DFT results

## V$_{4}$GaC$_{2}$As [P$\bar{6}$m2]
r²SCAN results
3d-projected local density of states at the Fermi level per eV per vanadium atom: 0.90
4s-projected local density of states at the Fermi level per eV per gallium atom: 0.027
4p-projected local density of states at the Fermi level per eV per gallium atom: 0.14
2p-projected local density of states at the Fermi level per eV per carbon atom: 0.066
4s-projected local density of states at the Fermi level per eV per arsenic atom: 0.048
4p-projected local density of states at the Fermi level per eV per arsenic atom: 0.097